{"formula": "reaction Rh(cod)(Cp)* → Rh(Cp)* + cod* on Rh(111) precovered with 7.6 O per nm²", "case": "1.57 nm² cell, cod: 1,5-cyclooctadiene", "xc": "RPBE//rev-vdW-DF2", "remark": "the layer has a lower arrangement that the search missed; the saddle has no imaginary mode on a rigid slab; the search may have missed a lower arrangement of the layer; DFT didn't follow the whole path; the clean surface's value is doubtful", "difference in gas-referenced transition-state energy between the covered and clean surfaces (covered − clean) [eV]": 0.42}
{"formula": "monoclinic ZrO2", "sg": "P21/c", "case": "N on O's site next to Ti on Zr's site, charge +2, spin 1/2, on the O site with 3 Zr at a mean 2.09 Å, about C1 symmetry, nucleus: Zr with 7 O at 2.02 to 2.29 Å, 3.07 Å from the atom with the most spin", "xc": "hybrid DFT (HSE06)", "remark": "not checked against measurements; the sign means little, as η is near 1", "quadrupole interaction constant eQV_zz/h for zirconium-91 [MHz]": 28.3, "nuclear quadrupole coupling asymmetry η": 0.99}
{"formula": "tantalum heminitride (Ta2N)", "sg": "P-31m, trigonal", "case": "Be dopant on a Ta site", "xc": "DFT (r2SCAN)", "QTAIM atomic charge q(Be) [e]": 1.02, "Be site moment, m(Be) [μ_B]": 0, "defect relaxation volume [Å^3]": -3.1, "minimum Be-N distance [Å]": 1.77}
{"formula": "Ru(0001), with a quarter layer of O in hcp hollows (2×2)", "case": "band of the W-O stretch of O bonded to Ru and W (one mode per cell) at the reacting site after the step WF6 → WF5* + F*, 1.0 nm² per periodic cell", "xc": "r2SCAN+rVV10", "remark": "such values missed their lab check in r2SCAN+rVV10; the product may have lower forms", "vibrational frequency in the harmonic approximation [1/cm]": 874}
{"formula": "regular Si-O bond near the interface of HfO2/nitrided SiO2 on Si(001)", "case": "1.4 Å into the amorphous SiO2 from interface 2, the first interface of SiO2 with HfO2, total charge 0, reaction: Si-O + H2 → Si-H + H-O", "xc": "hybrid DFT (HSE06)", "remark": "one path at one site in one model; an end point may not be fully relaxed; the reactants have a lower arrangement; not checked against measurements", "forward reaction barrier [eV]": 2.08, "energy difference between final and initial states, E_f − Ei [eV]": 1.50}
{"formula": "elemental silicon (Si)", "sg": "Fd-3m, cubic", "case": "arsenic interstitial at the Lomer edge dislocation, Burgers vector 1/2⟨110⟩, line along ⟨110⟩, glide plane (001), core structure: 5/7 ring, one defect per 15.4 Å of line", "xc": "HSE06 on r2SCAN geometries", "remark": "the same calculation in r2SCAN missed its lab check; the crystal between the cell's cores is strongly sheared", "binding energy to the dislocation (positive = attractive) for a mid-gap Fermi level, charge state -1 at the core and 0 in the bulk [eV]": 3.10, "binding energy to the dislocation in charge state 0 (positive = attractive) [eV]": 3.00, "binding energy to the dislocation in charge state -1 (positive = attractive) [eV]": 3.33}
{"formula": "thermal MoSi2 ALD (Mo(C6H6)2 → SiH4) on the Si-terminated (10-11) face of hexagonal-phase MoSi2", "case": "doses: 10 Pa for 2 s then 100 Pa for 10 s, with 5 s purges", "xc": "a mean-field microkinetic model on optB88-vdW//rev-vdW-DF2 (worse than guessing on published processes)", "remark": "this model missed its lab check; the model has no sink for the precursor's carbon, so any that stays limits growth; no growth of MoSi2; that may be false, as this functional puts deposition too far uphill; the lack of growth may be false, as a ligand can't leave in the model", "net Mo loading per cycle at T = 100 °C [atoms/nm²]": 0.00, "net Si loading per cycle at T = 100 °C [atoms/nm²]": 0.00}
{"formula": "amorphous mixed oxide of indium, gallium and zinc in the atomic proportions 5:1:6", "case": "O atom (bonded to 3 In and 1 Zn at 2.00 to 2.38 Å), sample 5, generated by quenching, no defect introduced", "xc": "r2SCAN with semicore states", "remark": "such values missed their lab check; a learned potential made the glass", "¹⁷O quadrupole coupling constant (C_Q) [MHz]": -2.32}
{"formula": "In-Zn-O in the amorphous phase (In:Zn at. ratio 1:1)", "case": "O atom (bonded to 2 In and 2 Zn; 3.73 Å from the defect) at interstitial H (charge -1; as a hydroxyl; nearest metals Zn at 2.3 Å, Zn at 2.5 Å, In at 2.8 Å, Zn at 3.3 Å and In at 3.3 Å)", "xc": "DFT (r2SCAN)", "remark": "not checked against measurements; a learned potential made the glass; it may ionize in a larger cell; metals trap two of the electrons, and in HSE06 such forms are almost never as stable as charge +1; without the cell's charged background, about 0.2 eV higher per unit of positive charge; with the core hole its sign may differ", "O 1s binding energy shift in the initial-state approximation, relative to the O mean in the pristine film [eV]": 0.46, "initial-state oxygen 1s core-electron binding energy minus that of the same atom without the defect [eV]": -0.01}
{"formula": "GaSb (F-43m) with C on 3.12% of the Sb sites (5.5×10²⁰ cm⁻³)", "case": "periodic array of neutral dopants, at the undoped r2SCAN+rVV10 lattice", "xc": "DFT (r2SCAN)", "mean lattice strain Δa/a on cell relaxation [%]": -0.809, "ratio of linear lattice strain to dopant concentration, ε/N [Å^3]": -14.72}
{"formula": "the aqueous cleavage of the Si-Si bond of SiH3-SiH3 (a cluster model of silicon) by NH3", "case": "3 further explicit waters, etchant at 1 mol/L, direct path with no adduct", "xc": "DLPNO-CCSD(T)/CBS//B3LYP-D4 plus ωB97M-V/SMD solvation", "remark": "this method missed its lab check; the change with temperature is unreliable; rough, as its top isn't a saddle", "log10 of the pseudo-first-order Eyring rate constant per bond in s⁻¹ at 80 °C and 1 mol/L etchant": -10.8}
{"formula": "cubic diindium trioxide", "case": "vanadium at an interstitial site, ground-state configuration along the migration path", "xc": "DFT (r2SCAN)", "remark": "energies and stresses disagree on it; not checked against measurements", "Ω_rel for q = +3 with EF at the valence-band maximum [Å^3]": 11.6, "relaxation volume for q = +3, EF at the CBM [Å^3]": 27.8}
{"formula": "the reaction Si3H8* → SiH3SiH2SiH2* + H* on Co/Si-terminated CoSi(100) precovered with 3.4 CO per nm²", "case": "1.17 nm² cell", "xc": "harmonic transition-state theory on rev-vdW-DF2", "remark": "this method missed its lab check on clean surfaces' barriers", "log10(sr) at 300 °C, with sr the reactive sticking coefficient without blocking by the layer": 0.0}
{"formula": "SiI3N(CH3)2(ads) → SiI2N(CH3)2(ads) + I(ads) on HfSi(210) (Si termination, b < c < a setting)", "xc": "r2SCAN+rVV10//rev-vdW-DF2", "remark": "the same calculation in rev-vdW-DF2 missed its lab check; an adsorbate has partly split; it probably has a faster way to split; further bonds break past the saddle", "reaction barrier measured from the adsorbed reactant [eV]": 0.13}
{"formula": "gas-phase dissociative electron attachment e⁻ + As(NHMe)3 → As(NHMe)2⁻ + NHMe", "xc": "r2SCAN-D4//ωB97X-D3(BJ)", "remark": "not checked against measurements", "thermodynamic energy threshold E_thr at 0 K [eV]": 1.79}
{"formula": "β-Si3N4(0001) functionalized with 6.0 NH2 and 6.0 NH per square nanometer", "case": "reaction N-Zr(NEtMe)3* + N2H4 → N-Zr(NEtMe)2(NHNH2)* + HNEtMe (co-reactant's ligand exchange; following N-H* + Zr(NEtMe)4 → N-Zr(NEtMe)3* + HNEtMe; the grafted Zr is bonded to one NH and one NH2 of the surface), A_cell = 1.50 nm²", "xc": "HSE06-D3(BJ)//r2SCAN+rVV10", "computed initial band gap Eg of the thin slab with its surface states [eV]": 3.86, "pre-reaction HOMO level of the slab relative to E_vac [eV]": -4.83, "E_LUMO of the slab vs. vacuum (before the step) [eV]": -0.97, "computed band gap Eg of the thin slab with surface states at the transition-state geometry [eV]": 3.87, "computed energy gap of the reacted thin slab including surface states once any gaseous product has left [eV]": 3.88, "post-reaction HOMO level of the slab relative to E_vac (any gaseous by-product removed) [eV]": -4.93}
{"formula": "metallic silver (Ag)", "sg": "Fm-3m, cubic", "case": "under [211] uniaxial tensile stress", "xc": "DFT (r2SCAN)", "remark": "past the first instability in r2SCAN", "strain energy at 10% tensile strain [meV/atom]": 34.9, "strain energy at 12.5% tensile strain [meV/atom]": 50.3, "strain energy at 15% tensile strain [meV/atom]": 66.7, "strain energy at 17.5% tensile strain [meV/atom]": 83.2, "strain energy at 20% tensile strain [meV/atom]": 99.4}
{"formula": "zinc-blende gallium monoarsenide", "sg": "F-43m, cubic", "case": "Mg dopant on a Ga site paired with As on the Ga site, minimum-energy configuration at every charge state", "xc": "DD-r2SCAN", "Ω_rel for q = +1 with EF at the valence-band maximum [Å^3]": 11.8, "relaxation volume for q = +1, EF at the CBM [Å^3]": 30.0, "lowest (most negative or least positive) strain derivative of the formation energy among defect orientations, (001) biaxial tension, charge state +1, Fermi level at the valence band maximum [meV/%]": -68, "(dE_f/dε_∥)_max over orientations, (001) biaxial strain, tension positive, q = +1, EF = E_VBM [meV/%]": -60, "minimum ∂E_form/∂ε over orientations, uniaxial tension along [110] with lateral relaxation, charge state +1, Fermi level at Ev [meV/%]": -33, "maximum strain derivative of the defect formation energy over orientations, uniaxial tension along [110], charge state +1, Fermi level at the VBM [meV/%]": -29}
{"formula": "ZnS", "sg": "F-43m", "case": "Te on S's site at the intrinsic stacking fault on (111), charge 0", "xc": "DFT (r2SCAN)", "Bader charge of Te at the site nearest the fault plane [e]": -0.63, "dNN(Te), site closest to fault plane [Å]": 2.559, "tellurium Bader net charge away from the fault (bulk-like site) [e]": -0.62, "nearest-neighbor distance of Te far from the fault [Å]": 2.556, "relaxation volume at a bulk-like site far from the fault plane [Å^3]": 15.7}
{"formula": "Mg at the Σ11 (332)[1-10] STGB of Al (fcc)", "case": "taking the place of aluminum atoms, 0.89 solute atoms per square nanometre", "xc": "PBEsol + Landauer transport", "remark": "the same calculation in r2SCAN missed its lab check on pure metals' clean boundaries; may not be converged", "solute contribution to the specific grain boundary resistance [fΩ m²]": 0.002, "RA product [fΩ m²]": 0.313, "mean electron reflectivity [%]": 31.4, "G/A (Landauer) [×10¹⁵ S/m²]": 1.004}
{"formula": "molybdenum monophosphide (MoP)", "sg": "P-6m2, hexagonal", "case": "Be dopant on a Mo site", "xc": "optB86b-vdW on r2SCAN geometries", "remark": "not checked against measurements", "Be impurity formation energy, referenced to bulk Be and bulk Mo [eV]": 2.63}
{"formula": "rutile germanium(IV) oxide", "case": "Cu at an interstitial site", "xc": "hybrid DFT (HSE06)", "remark": "a lower state may be missing; less sure for a partly filled d or f shell; the host's gap may be too narrow; this method missed its lab check", "(+2/+1) defect level above the top of the valence band [eV]": 2.58, "(+2/+1) defect level below the bottom of the conduction band [eV]": 1.20}
{"formula": "SnF4(001)", "case": "reaction Sn(dmae)* + 3 F* → Sn vacancy + SnF3(dmae)(g) (dmae = 2-dimethylaminoethoxide) at a top Sn atom (originally bonded to 6 F), 1.65 nm² cell", "xc": "HSE06-D3(BJ)//r2SCAN+rVV10", "remark": "not checked against measurements", "energy change on desorption of the etch product [eV]": 4.42}
{"formula": "reactant complex (RC) of the protolysis ScCl3(g) + PH3(g) → Sc(PH2)Cl2(g) + HCl(g)", "case": "S = 0", "xc": "ωB97X-D3(BJ)", "molar entropy at 298 K and 1 bar referenced to the isolated reactants [J/(mol K)]": -135.0, "q_Hirshfeld (first reactant fragment) [e]": -0.32}
{"formula": "layered hexagonal (held flat) Al0.75Sc0.25N with Mg on 2.08% of the cation sites and Hf on 2.08% of the cation sites", "case": "stress-free, one quasi-random Al34Sc12HfMgN48 cell", "xc": "DFT (r2SCAN)", "remark": "not checked against measurements", "E − Ewz [meV per formula unit]": 112.6}
{"formula": "clean GaAs(001)-β2(2×4)", "case": "neutral Si atom on As's site, in-plane supercell area 2.55 nm²", "xc": "RPBE//r2SCAN+rVV10", "remark": "r2SCAN+rVV10 missed its lab check; a carrier lies partly on the slab's underside; may include the trapping of the dopant's carrier", "segregation energy L7 → L1 (negative = favourable) [eV]": 0.02, "segregation energy from the seventh atomic layer to the third atomic layer (a fourfold site) (negative if favourable) [eV]": -0.02, "segregation energy from the seventh atomic layer to the third atomic layer (a threefold site next to one anion) (negative if favourable) [eV]": -0.05, "segregation energy L7 → L5 (negative = favourable) [eV]": 0.05}
{"formula": "ZrN", "sg": "Fm-3m", "case": "Zr vacancy at the coherent twin boundary through the cations on (111)", "xc": "PBEsol on r2SCAN geometries", "remark": "not checked against measurements; the reference site may not be converged", "segregation energy at the site closest to the fault plane (negative = bound) [eV]": 0.715, "segregation energy at the lowest-energy site near the fault (negative = bound) [eV]": 0.157}
{"formula": "the gas-phase protolysis In(CH3)F2 + HF → InF3 + CH4", "xc": "ωB97M-V//ωB97X-D3(BJ)", "heat of reaction ΔH at 298 K [kJ mol⁻¹]": -30.2, "Gibbs free energy of reaction at 100 °C and 1 bar [kJ mol⁻¹]": -23.4, "Gibbs free energy of reaction at 200 °C and 1 bar [kJ mol⁻¹]": -21.8, "Gibbs free energy of reaction at 300 °C and 1 bar [kJ mol⁻¹]": -19.9, "Gibbs free energy of reaction at 400 °C and 1 bar [kJ mol⁻¹]": -18.0}
{"formula": "monoclinic gallium sesquioxide", "case": "S dopant on an O site paired with a Fe dopant on a Ga site, defect charge +2, electron spin 5/2, O site with 3 O–Ga bonds averaging 1.91 Å and Ga site with 6 Ga–O bonds averaging 2.00 Å, symmetry approx. C1", "xc": "r2SCAN on HSE06 geometries", "sum of Fe atomic spin populations [electrons]": 4.12, "sum of Ga atomic spin populations [electrons]": 0.04, "sum of O atomic spin populations [electrons]": 0.77, "sum of S atomic spin populations [electrons]": 0.07}
{"formula": "zinc-blende indium monophosphide", "sg": "F-43m, cubic", "case": "P on the In site paired with a C dopant on a P site, charge 0, spin 1/2, about Cs symmetry, nucleus: In with 4 P at 2.56 to 2.58 Å, 2.58 Å from the atom with the most spin", "xc": "r2SCAN on HSE06 geometries", "Voronoi spin population of the atom [electrons]": 0.036}
{"formula": "HfO2:Mg (Pca2₁, 6.25% cation-site substitution, 3.12% of O sites vacant for charge balance)", "case": "-2% biaxial strain relative to the polar phase's (001) plane, lowest-energy orientation for this phase, one Hf30Mg2O62 SQS cell", "xc": "DFT-PBEsol", "remark": "not checked against measurements", "pseudocubic short-axis length [Å]": 4.923, "second-longest pseudocubic lattice parameter [Å]": 5.099, "longest pseudocubic lattice constant [Å]": 5.234}
{"formula": "oxygen vacancy with added hydrogen near the interface between HfO2 and (001) germanium", "case": "d = 0.4 Å from interface 1 (upper Ge(001)/a-HfO2 interface) into amorphous HfO2", "xc": "hybrid DFT (HSE06)", "remark": "one site in one model; includes a wider rearrangement of the stack; not checked against measurements", "H binding energy (positive if bound) relative to interstitial H 1.4 Å into amorphous HfO2, Fermi level at the VBM of Ge [eV]": 0.47}